Computed values

r²SCAN gives YRuGa5 [P4/mmm] (remark: metallic, and in good metals electrons carry most of the heat) an electronic thermal conductivity by Wiedemann Franz at 300 K of 35 W/(m K), a bulk over shear modulus of 1.74, a longitudinal sound speed of 4.92 km/s, a transverse sound speed of 2.81 km/s, a mean sound speed of 3.12 km/s, a Debye temperature of 354 K and a minimum lattice thermal conductivity of 0.85 W/(m K).
r²SCAN predicts that Pd3Ag [Cmmm] (remark: metallic, and in good metals electrons carry most of the heat) has an electronic thermal conductivity by Wiedemann Franz at 300 K of 90 W/(m K), a bulk over shear modulus of 3.11, a longitudinal sound speed of 4.47 km/s, a transverse sound speed of 2.12 km/s, a mean sound speed of 2.38 km/s, a Debye temperature of 285 K and a minimum lattice thermal conductivity of 0.78 W/(m K).
r²SCAN gives Zr5Rh3 [P6_3/mcm] (remark: metallic, and in good metals electrons carry most of the heat) an electronic thermal conductivity by Wiedemann Franz at 300 K of 4.2 W/(m K), a bulk over shear modulus of 4.42, a longitudinal sound speed of 4.86 km/s, a transverse sound speed of 2.03 km/s, a mean sound speed of 2.29 km/s, a Debye temperature of 255 K and a minimum lattice thermal conductivity of 0.69 W/(m K).
r²SCAN predicts that Ti6Ge2Si [P-62m] (remark: metallic, and in good metals electrons carry most of the heat) has an electronic thermal conductivity by Wiedemann Franz at 300 K (PBEsol) of 26 W/(m K), a bulk over shear modulus of 1.70, a longitudinal sound speed of 6.93 km/s, a transverse sound speed of 3.98 km/s, a mean sound speed of 4.42 km/s, a Debye temperature of 521 K and a minimum lattice thermal conductivity of 1.3 W/(m K).
r²SCAN gives CaSi3 [I4/mmm] (remark: metallic, and in good metals electrons carry most of the heat) an electronic thermal conductivity by Wiedemann Franz at 300 K of 26 W/(m K), a bulk over shear modulus of 1.25, a longitudinal sound speed of 6.72 km/s, a transverse sound speed of 4.19 km/s, a mean sound speed of 4.61 km/s, a Debye temperature of 519 K and a minimum lattice thermal conductivity of 1.2 W/(m K).
r²SCAN gives W3Si4 [I4/mmm] (remark: metallic, and in good metals electrons carry most of the heat) an electronic thermal conductivity by Wiedemann Franz at 300 K of 37 W/(m K), a bulk over shear modulus of 1.29, a longitudinal sound speed of 6.63 km/s, a transverse sound speed of 4.10 km/s, a mean sound speed of 4.52 km/s, a Debye temperature of 562 K and a minimum lattice thermal conductivity of 1.4 W/(m K).
r²SCAN gives CaLa [P4/nmm] (remark: metallic, and in good metals electrons carry most of the heat) an electronic thermal conductivity by Wiedemann Franz at 300 K (PBEsol) of 13 W/(m K), a bulk over shear modulus of 1.61, a longitudinal sound speed of 3.19 km/s, a transverse sound speed of 1.86 km/s, a mean sound speed of 2.06 km/s, a Debye temperature of 178 K and a minimum lattice thermal conductivity of 0.32 W/(m K).
r²SCAN predicts that Hf4ZnP [I422] (remark: metallic, and in good metals electrons carry most of the heat) has an electronic thermal conductivity by Wiedemann Franz at 300 K (PBEsol) of 14 W/(m K), a bulk over shear modulus of 1.67, a longitudinal sound speed of 4.51 km/s, a transverse sound speed of 2.60 km/s, a mean sound speed of 2.89 km/s, a Debye temperature of 326 K and a minimum lattice thermal conductivity of 0.77 W/(m K).
r²SCAN gives NiAs-type PtSb [P63/mmc] (remark: metallic, and in good metals electrons carry most of the heat) an electronic thermal conductivity by Wiedemann Franz at 300 K of 40 W/(m K), a bulk over shear modulus of 4.16, a longitudinal sound speed of 3.80 km/s, a transverse sound speed of 1.62 km/s, a mean sound speed of 1.83 km/s, a Debye temperature of 198 K and a minimum lattice thermal conductivity of 0.52 W/(m K).
r²SCAN gives MgWPd6 [P4/mmm] (remark: metallic, and in good metals electrons carry most of the heat) an electronic thermal conductivity by Wiedemann Franz at 300 K of 19 W/(m K), a bulk over shear modulus of 2.11, a longitudinal sound speed of 5.03 km/s, a transverse sound speed of 2.71 km/s, a mean sound speed of 3.03 km/s, a Debye temperature of 365 K and a minimum lattice thermal conductivity of 0.96 W/(m K).
r²SCAN predicts that Cu3Al [I4/mmm] (remark: metallic, and in good metals electrons carry most of the heat) has an electronic thermal conductivity by Wiedemann Franz at 300 K of 160 W/(m K), a bulk over shear modulus of 3.71, a longitudinal sound speed of 5.24 km/s, a transverse sound speed of 2.34 km/s, a mean sound speed of 2.64 km/s, a Debye temperature of 342 K and a minimum lattice thermal conductivity of 1.0 W/(m K).
r²SCAN gives C14 WBe2 [P6_3/mmc] (remark: metallic, and in good metals electrons carry most of the heat) an electronic thermal conductivity by Wiedemann Franz at 300 K of 21 W/(m K), a bulk over shear modulus of 1.23, a longitudinal sound speed of 6.65 km/s, a transverse sound speed of 4.15 km/s, a mean sound speed of 4.58 km/s, a Debye temperature of 624 K and a minimum lattice thermal conductivity of 1.7 W/(m K).
r²SCAN predicts that Nb5Ge [Cmmm] (remark: metallic, and in good metals electrons carry most of the heat) has an electronic thermal conductivity by Wiedemann Franz at 300 K of 16 W/(m K), a bulk over shear modulus of 3.58, a longitudinal sound speed of 5.35 km/s, a transverse sound speed of 2.41 km/s, a mean sound speed of 2.72 km/s, a Debye temperature of 312 K and a minimum lattice thermal conductivity of 0.84 W/(m K).
r²SCAN gives ThOs2Si2 [I4/mmm] (remark: metallic, and in good metals electrons carry most of the heat) an electronic thermal conductivity by Wiedemann Franz at 300 K of 33 W/(m K), a bulk over shear modulus of 1.82, a longitudinal sound speed of 5.09 km/s, a transverse sound speed of 2.86 km/s, a mean sound speed of 3.18 km/s, a Debye temperature of 366 K and a minimum lattice thermal conductivity of 0.90 W/(m K).
r²SCAN gives Zr5GeSb3 [P6_3/mcm] (remark: metallic, and in good metals electrons carry most of the heat) an electronic thermal conductivity by Wiedemann Franz at 300 K of 13 W/(m K), a bulk over shear modulus of 1.72, a longitudinal sound speed of 5.26 km/s, a transverse sound speed of 3.01 km/s, a mean sound speed of 3.34 km/s, a Debye temperature of 359 K and a minimum lattice thermal conductivity of 0.82 W/(m K).
r²SCAN gives ε-Co [P4_132] (remark: metallic, and in good metals electrons carry most of the heat) an electronic thermal conductivity by Wiedemann Franz at 300 K (PBEsol) of 160 W/(m K), a bulk over shear modulus of 2.96, a longitudinal sound speed of 5.96 km/s, a transverse sound speed of 2.87 km/s, a mean sound speed of 3.23 km/s, a Debye temperature of 434 K and a minimum lattice thermal conductivity of 1.3 W/(m K). As measured, Co (P63/mmc) has a longitudinal speed of sound of 5.732 km/s and a Debye temperature of 385 K (moderate-temperature value). As measured, Co (fcc + hcp) has a transverse speed of sound of 2.98 km/s (polycrystal, cast, mixed 33% fcc and 67% hcp).